{"formula": "Ca-Rh-Ag compound Ca4RhAg3", "sg": "#166", "xc": "r2SCAN", "formation enthalpy [eV per atom]": -0.30}
{"formula": "Nb5Ru", "sg": "P4/mmm", "xc": "BEEF-vdW", "remark": "doubtful: it includes the strain energy of another functional's geometry", "formation enthalpy [eV per atom]": -0.14}
{"formula": "TiRhCoZn", "sg": "F-43m", "xc": "RPA@PBEsol", "remark": "doubtful: it includes the strain energy of another functional's geometry", "formation enthalpy [eV per atom]": -0.53}
{"formula": "chromium boride (CrB3)", "sg": "#166", "xc": "SCAN", "remark": "doubtful: it includes the strain energy of another functional's geometry", "formation enthalpy [eV per atom]": -0.26}